| compound | symmetry | system | functional | remark | result | experiment |
|---|---|---|---|---|---|---|
| intermetallic Ti5IrGa2 | I4/mmm, #139 | neutral Vac_Ga center, 32-site supercell | HISS | - | density of states within about 0.4 eV of the Fermi level 0.514 states/eV per atom | - |
| NbNiSn | F-43m | (110) surface, 10.5 Å film | optB86b-vdW | - | work function 4.7 eV | - |
| Ti3Al | P63/mmc | (10-11) surface, 13.5 Å film | r2SCAN | - | mean distance to the nearest neighbour 2.766 Å; distance between the film's outermost nuclei 12.84 Å; shortest distance between two atoms 2.699 Å | - |
| nickel aluminum sulfide NiAlS2 | I-42d, #122 | Pt_Ni center, dopant: Pt, 10% | r2SCAN | - | net spin moment of the cell 10 μB | - |
| titanium selenide TiSe3 | P21/m, #11 | - | rev-vdW-DF2 | - | volume 21 Å³ per atom | - |
| intermetallic NiCu3 | I4/mmm, #139 | - | HISS | - | calculated band gap 0.0 eV | Cu0.75Ni0.25 (alloy, Fm-3m): band gap 0 eV (metallic, no gap) |
| intermetallic Y4Cd4Al3Ga | Imm2, #44 | - | PET-OMat-S (machine-learned potential) | - | formation energy -0.4 eV per atom | - |
| NbMo3SSe7 | P3m1 | - | HSE06 | - | density of states within about 0.4 eV of the Fermi level 0.167 states/eV per atom | - |
| GeSb2Te4 | R3m, #160 | Fe_Ge center, 1 of 4 replaced | optB88-vdW | - | calculated gap between filled and empty levels 0.000 eV | - |
| HfS2 | I41/amd | P substituting for S, 1 in 16 | PET-OMat-S (machine-learned potential) | - | substitution energy 2.5 eV | - |
| magnesium chromium vanadium sulfide MgCr3VS8 | R3m, #160 | Ti_Cr center, 1 of 6 replaced | PBEsol | - | net spin moment of the cell 15.99 μB; largest spin moment on one atom 2.670 μB | - |
| intermetallic ScAuAg(100) | P4/nmm, #129 | 7.0 Å thick film | HSE06 | doubtful: it includes the strain energy of another functional's geometry | surface energy 1.6 J/m² | - |
| HgB2C8N8 | P-3m1 | - | DD-RSH-CAM | - | calculated widest gap near the Fermi level 9.420 eV; calculated gap between filled and empty levels 9.420 eV | - |
| MgBeSi2As4 | I-4 | neutral Si vacancy (site 2 of 2), 64-atom cell | revPBE0 | - | calculated widest gap near the Fermi level 0.846 eV; net spin moment of the cell 2 μB; largest spin moment on one atom 0.208 μB | - |
| intermetallic MgSc4AgZn2(11-20) | R-3m, #166 | 7.2 Å thick film | HSEsol | - | calculated band gap 0.0 eV | - |
| magnesium zinc oxide Mg2ZnO3 | P4/nmm, #129 | (100) surface plane, 9.0 Å thick film | PBEsol | - | electron affinity 3.5 eV | - |
| intermetallic Mn3Co | I4/mmm, #139 | - | PBEsol | doubtful | density of states within about 0.4 eV of the Fermi level 1.099 states/eV per atom; spin polarisation near the Fermi level 12.57 %; largest spin moment on one atom 1.711 μB | - |
| intermetallic NbWMo2 | F-43m, #216 | - | PBEsol | - | volume 16 Å³ per atom | - |
| Co2PtPd | P4/nmm | (100) surface, 5.3 Å film | HSE06 | - | net magnetic moment 1.3 μB per atom | - |
| InAl4PSb4(100) | I-4, #82 | 14.4 Å thick film | r2SCAN | - | calculated smallest direct gap 0.755 eV | - |
| intermetallic HfZn3Ga3 | R-3m, #166 | Ni_Zn center, dopant: Ni, 8.33% | HSE06 | - | density of states within about 0.4 eV of the Fermi level 0.299 states/eV per atom | - |
| Bi2SSe2(010) | Pnma, #62 | 4.1 Å thick film | r2SCAN | - | surface energy 0.2 J/m² | - |
| intermetallic Co3Sn4(0001) | R-3m, #166 | 8.8 Å thick film | PBEsol | - | density of states within about 0.2 eV of the Fermi level 0.754 states/eV per atom | - |
| intermetallic CrFeRh4Ga2 | P4/mmm, #123 | Ir_Rh center, 1 of 16 replaced | r2SCAN | - | lattice constant a 4.261 Å; lattice constant c 5.958 Å; mean distance from the doped site to its 8 nearest neighbours 2.606 Å; change in volume per atom 0.115 % | - |
| In2Se | P63/mmc | (0001) surface, 22.5 Å film | r2SCAN-L | - | calculated band gap 0.0 eV | - |
| CaMgIn | I4/mmm | Zn substituting for Mg, 1 in 10 | r2SCAN | - | lattice constant c 16.36 Å; mean distance from the doped site to its 8 nearest neighbours 2.975 Å; change in volume per atom -2.237 % | - |
| calcium cadmium iodide Ca2CdI6 | P-31m, #162 | 2D slab, number of layers: 1 | r2SCAN+D3(BJ) | - | ionization potential 7.0 eV | - |
| intermetallic CaScTiPt2(100) | I-4m2, #119 | 10.9 Å thick film | r2SCAN+SOC | - | density of states within about 0.2 eV of the Fermi level 0.947 states/eV per atom | - |
| intermetallic Hf3Ni7 | P-1, #2 | Ti_Hf center (12-fold site), dopant: Ti, 16.7% | OFR2 | - | density of states within about 0.4 eV of the Fermi level 0.704 states/eV per atom | - |
| Rb2TlInO4 | P2/m | neutral In vacancy, 32-atom cell | r2SCAN | - | mean outward shift of the defect site's first shell of neighbours 0.315 Å; largest shift of a host atom 0.357 Å | - |
| AuSnAs | P3m1 | (11-20) surface, 5.9 Å film | PBEsol | - | surface energy 0.7 J/m² | - |
| NaLiReI6 | P312 | - | PBEsol | not the ground state | mean electron effective mass 0.86 electron masses | - |